Relaxed structures from a DFT study of these cases:
- H2 adsorbed on a full inhibitor layer of acetic acid (bound by AcOH → C2H3O2* + ½ H2; 7.2 per nm²) on bare Pt(111)
- the reaction C2H3O2* + H2 → AcOH + H* at a full inhibitor layer of acetic acid (bound by AcOH → C2H3O2* + ½ H2; 7.2 per nm²) on bare Pt(111)

They can include metastable forms and reference structures, such as a clean host or a free molecule. Learned potentials proposed many of the starting structures, and made any amorphous part.

A slab (C22H34O22Pt100), relaxed in r2SCAN+rVV10 with the first 50 atoms held:
178
Lattice="13.878 0 0 -6.939 12.0187 0 0 0 27.5" pbc="T T F"
Pt 0 1.602 6
Pt 2.776 1.602 6
Pt 5.551 1.602 6
Pt 8.327 1.602 6
Pt 11.102 1.602 6
Pt -1.388 4.006 6
Pt 1.388 4.006 6
Pt 4.163 4.006 6
Pt 6.939 4.006 6
Pt 9.715 4.006 6
Pt -2.776 6.41 6
Pt 0 6.41 6
Pt 2.776 6.41 6
Pt 5.551 6.41 6
Pt 8.327 6.41 6
Pt -4.163 8.814 6
Pt -1.388 8.814 6
Pt 1.388 8.814 6
Pt 4.163 8.814 6
Pt 6.939 8.814 6
Pt -5.551 11.217 6
Pt -2.776 11.217 6
Pt 0 11.217 6
Pt 2.776 11.217 6
Pt 5.551 11.217 6
Pt 1.388 0.801 8.266
Pt 4.163 0.801 8.266
Pt 6.939 0.801 8.266
Pt 9.715 0.801 8.266
Pt 12.49 0.801 8.266
Pt 0 3.205 8.266
Pt 2.776 3.205 8.266
Pt 5.551 3.205 8.266
Pt 8.327 3.205 8.266
Pt 11.102 3.205 8.266
Pt -1.388 5.609 8.266
Pt 1.388 5.609 8.266
Pt 4.163 5.609 8.266
Pt 6.939 5.609 8.266
Pt 9.715 5.609 8.266
Pt -2.776 8.012 8.266
Pt 0 8.012 8.266
Pt 2.776 8.012 8.266
Pt 5.551 8.012 8.266
Pt 8.327 8.012 8.266
Pt -4.163 10.416 8.266
Pt -1.388 10.416 8.266
Pt 1.388 10.416 8.266
Pt 4.163 10.416 8.266
Pt 6.939 10.416 8.266
Pt 0.01 0.032 10.52
Pt 2.769 0 10.502
Pt 5.578 0.001 10.506
Pt -1.373 2.405 10.51
Pt 1.424 2.411 10.517
Pt 4.175 2.432 10.508
Pt 6.938 2.388 10.546
Pt 9.699 2.389 10.545
Pt 2.756 4.828 10.546
Pt 5.562 4.805 10.515
Pt 8.314 4.823 10.51
Pt 11.078 4.794 10.547
Pt -1.407 7.226 10.505
Pt 1.337 7.195 10.521
Pt 6.905 7.206 10.514
Pt 9.714 7.194 10.513
Pt -2.765 9.614 10.465
Pt 2.765 9.592 10.512
Pt 8.309 9.621 10.492
Pt 1.428 11.99 10.524
Pt 11.133 -0.001 10.556
Pt -0.036 4.805 10.554
Pt 4.137 7.222 10.554
Pt 0.012 9.618 10.561
Pt 5.555 9.614 10.55
Pt -4.162 8.859 12.725
Pt -2.787 11.195 12.734
Pt 8.296 1.536 12.812
Pt 2.812 1.612 12.786
Pt 5.522 1.586 12.794
Pt 11.1 1.577 12.798
Pt 0.037 1.651 12.805
Pt -1.502 3.985 12.823
Pt 1.328 4.036 12.791
Pt 6.909 3.996 12.793
Pt 9.619 4.001 12.797
Pt 4.129 4.051 12.794
Pt -0.144 6.409 12.826
Pt 2.666 6.441 12.807
Pt 5.492 6.411 12.812
Pt -2.846 6.456 12.809
Pt 8.3 6.458 12.79
Pt 1.313 8.808 12.83
Pt 4.154 8.817 12.816
Pt 6.939 8.802 12.801
Pt -1.453 8.858 12.847
Pt -5.503 11.225 12.785
Pt -0.027 11.19 12.824
Pt 2.814 11.183 12.795
Pt 5.639 11.238 12.816
H -1.522 8.992 14.384
O 1.327 3.897 14.839
O 8.216 1.288 14.894
O 3.059 1.479 14.883
O 5.32 1.526 14.887
O 11.158 1.734 14.855
O 0.296 1.881 14.939
O -1.705 3.761 14.934
O 7.122 3.981 14.88
O 9.385 4.024 14.877
O 4.231 4.235 14.87
O 5.344 6.213 14.9
O -0.432 6.359 14.935
O -2.696 6.478 14.883
O 2.489 6.587 14.879
O 8.26 6.67 14.886
O 1.372 8.559 14.922
O 7.101 8.613 14.893
O 4.167 9.067 14.898
O 3.034 11.03 14.868
O -5.649 11.197 14.865
O 0.134 11.343 14.897
O 5.963 11.309 14.899
C 7.675 0.289 15.443
C 4.189 1.429 15.435
C 11.615 2.751 15.443
C 0.872 2.884 15.437
C 8.254 4.02 15.432
C 4.768 5.226 15.434
C 1.883 7.534 15.45
C 7.704 7.654 15.442
C 3.659 10.092 15.432
C 7.106 11.27 15.432
C -1.576 6.424 15.46
C 7.748 0.251 16.945
C 4.206 1.179 16.92
C 11.5 2.705 16.943
C 1.037 2.948 16.933
C 8.26 4.037 16.936
C 4.689 5.216 16.936
C 1.792 7.42 16.947
C 7.805 7.721 16.943
C 3.786 10.216 16.925
C 7.131 11.297 16.936
C -1.625 6.492 16.963
H 4.673 0.207 17.092
H 10.54 2.272 17.213
H 2.049 3.283 17.156
H 3.637 5.239 17.221
H 1.448 6.418 17.198
H 8.516 8.509 17.202
H 4.144 11.219 17.157
H 13.391 0.05 17.297
H 8.765 0.483 17.26
H 7.076 1.011 17.346
H 3.198 1.175 17.325
H 12.288 2.057 17.329
H 8.252 3.003 17.287
H 0.339 3.689 17.326
H 5.12 4.287 17.309
H 7.372 4.539 17.31
H 9.162 4.524 17.301
H -2.624 6.249 17.317
H -1.379 7.512 17.268
H 4.47 9.467 17.317
H 6.776 10.336 17.306
H 0.51 11.291 17.315
H -5.735 11.474 17.295
H 4.811 1.937 17.417
H 0.844 1.984 17.396
H 11.609 3.698 17.373
H -0.884 5.822 17.396
H 5.208 6.072 17.362
H 8.154 6.776 17.35
H 2.787 7.559 17.373
H 6.834 7.985 17.363
H 1.113 8.168 17.35
H 2.801 10.09 17.378
